| compound | symmetry | case | method | remark | relative change in mean atomic volume [%] |
|---|---|---|---|---|---|
| hexagonal lithium peroxide | P63/mmc, hexagonal | Cu_Li center (site 2 of 2), 25% Cu-doped | DFT-r2SCAN | doubtful | 3.465 |
| AgCu5Zn4 | P4/mmm | Li substituting for Ag, 1 in 4 | DFT-r2SCAN | - | -0.528 |
| ScNiAl | P31m, trigonal | Ga_Al center, 1 in every 9 substituted | DFT-r2SCAN | - | -0.245 |
| zinc metagermanate | Pnma, orthorhombic | P_Zn center, 25% P-doped | DFT-r2SCAN | doubtful: the cells may differ in a second way, such as a distortion that only some of them made, so their differences needn't come from the stated change | 10.03 |
| H4FeNBr3 | P63, hexagonal | S_N center, 1 in every 4 substituted | DFT-r2SCAN | doubtful: two programs disagree under PBEsol | 0.596 |
| UFe8Al4 | I4/mmm, tetragonal | Co_Fe center (site 2 of 2), 12.5% Co-doped | DFT-PBEsol | doubtful: differences from other cells or methods may come from unequal k-meshes, smearings or other settings | -0.090 |
| RbScHgF6 | P312, trigonal | O_F center, 16.7% O-doped | DFT-HSE06 | - | 2.224 |
| Zn2Mo3O8 | P63mc, hexagonal | Au_Mo center, 1 in every 6 substituted | DFT-r2SCAN | doubtful: the cells may differ in a second way, such as a distortion that only some of them made, so their differences needn't come from the stated change | 0.204 |
| In4Ga2PAs5 | Pm, monoclinic | Ge_Ga center (site 1 of 2), 12.5% Ge-doped | DFT-r2SCAN | - | 0.735 |
| A15 chromium metal | - | Lu_Cr center (14-fold site), 12.5% Lu-doped | DFT-r2SCAN | doubtful | 11.77 |
| face-centered tetragonal indium | - | Pt_In center, 1 in every 32 substituted | DFT-PBEsol | - | -1.080 |
| Pd2Au7CuSn6 | Pm, monoclinic | Li_Au center (site 6 of 7), 1 in every 14 substituted | DFT-r2SCAN | doubtful: the reference from which the result counts may be unsound | -2.021 |
| NbSn4S8Se2 | P-3m1, trigonal | Bi_Se center, 1 in every 6 substituted | r2SCAN+D3(BJ) | - | 2.115 |
| PbNbF6 | Fm-3m, cubic | vanadium-on-Nb substitution, 1 in every 4 substituted | DFT-r2SCAN | doubtful: the cells may differ in a second way, such as a distortion that only some of them made, so their differences needn't come from the stated change | -11.67 |
| TaNbCo5Ni | P4/mmm, tetragonal | Cu_Co center (next to 8 Co and 4 Nb), 1 in every 20 substituted | DFT-r2SCAN | doubtful: the cells may be in different spin or electronic states, so their differences needn't come from the stated change | 1.460 |
| perovskite potassium iron trifluoride | - | Ba_K center, 1 in every 8 substituted | DFT-r2SCAN | doubtful: the cells may be in different spin or electronic states, so their differences needn't come from the stated change | 3.019 |
| In4As3Sb | Pmm2 | Sn substituting for In (next to 4 As), 1 in 16 | DFT-r2SCAN | - | 0.751 |
| Zr3Pd2In | P4/mmm | Ag substituting for In, 1 in 4 | DFT-r2SCAN | - | -0.814 |
| TiNb3S6 | P6322, hexagonal | N_S center, 1 in every 24 substituted | DFT-r2SCAN | doubtful: the cells may be in different spin or electronic states, so their differences needn't come from the stated change | -1.571 |
| Ag3Cd2BiO6 | C2/m, monoclinic | As_O center (site 2 of 2), 1 in every 18 substituted | DFT-r2SCAN | - | 4.243 |
| Pb5SSe2Te2 | Cm, monoclinic | Sn_Pb center (next to 2 S, 1 Se and 3 Te), 1 in every 15 substituted | DFT-r2SCAN | - | -0.259 |
| In4Te2SeS | R3m, rhombohedral | Sb_Te center (site 1 of 2), 1 in every 8 substituted | r2SCAN+D3(BJ) | - | -0.780 |
| PdFeCl4 | I-4, tetragonal | Al_Fe center, 1 in every 4 substituted | DFT-r2SCAN | - | 2.334 |
| B2 CoGa | Pm-3m | Ta substituting for Ga, 1 in 16 | DFT-r2SCAN | doubtful: the cells may be in different spin or electronic states, so their differences needn't come from the stated change | 2.580 |
| Ca2Pt4ZnSn3 | C222, orthorhombic | In_Sn center (4-fold site), 1 in every 9 substituted | DFT-PBEsol | doubtful: the cells may differ in a second way, such as a distortion that only some of them made, so their differences needn't come from the stated change | -0.728 |
| SrPdBi2O6 | R3, rhombohedral | Sb_Bi center (site 2 of 2), 1 in every 8 substituted | DFT-r2SCAN | doubtful: the cells may differ in a second way, such as a distortion that only some of them made, so their differences needn't come from the stated change | 1.245 |
| Cs2AgNbS4 | P-1, triclinic | Pb_Ag center, 1 in every 4 substituted | DFT-HSE06 | - | 2.691 |
| ScCuSnS3 | P21/m | Pb substituting for Cu, 1 in 6 | DFT-r2SCAN | - | 9.341 |
| ordered In0.5Ga0.5P | P-4m2, tetragonal | Te_P center (next to 4 In), 1 in every 12 substituted | DFT-r2SCAN | doubtful: the cell may not be fully relaxed | 4.057 |
| HfPtNi4 | F-43m | Co substituting for Pt, 1 in 4 | DFT-r2SCAN | doubtful: the cells may be in different spin or electronic states, so their differences needn't come from the stated change | -0.271 |
| copper(II) oxide | P42/mmc, tetragonal | F_O center, 25% F-doped | DFT-r2SCAN | doubtful | 4.367 |
| FePt2Ni | P4mm | Zn substituting for Fe, 1 in 8 | DFT-r2SCAN | - | 0.150 |